* clean GaP (110) facet, neutral O atom on P's site, surface supercell of 1.25 nm²: RPBE//r2SCAN+rVV10 (remark: r2SCAN+rVV10 missed its lab check) E_seg(6→surface), negative = favourable -0.97 eV, subsurface segregation energy from layer 6 to layer 2, negative if favored -0.32 eV